Computed values

compound & case & method & remark & isotropic ¹¹⁵In hyperfine coupling [MHz] & principal ¹¹⁵In hyperfine value (smallest in size) [MHz] & principal ¹¹⁵In hyperfine value (middle in size) [MHz] & principal ¹¹⁵In hyperfine value (largest in size) [MHz] \\
\hline
amorphous InGaZnO₄ quenched at 270 K/ps & In atom (neighbours O at 2.02, 2.09, 2.13, 2.24, 2.30 and 2.46 Å; nearest metal Ga at 2.98 Å; 3.12 Å from the defect) at interstitial H (charge 0; as H on metal; nearest metals Zn at 1.8 Å, Ga at 2.0 Å, Zn at 2.7 Å, In at 3.1 Å and Ga at 3.1 Å) & LAK on r²SCAN geometries & a learned potential made the glass; the structure isn't a minimum in HSE06; the isotropic part lacks core polarization; this form is never the stable one in HSE06 & -34.7 & -33.8 & -34.0 & -36.1 \\